Simulation summary

Q: What does DFT (PBEsol) give for Sr2OF2 [Cmmm] (remark: doubtful)?
A: The hole conductivity effective mass (directional harmonic mean) is 3.095 m_e.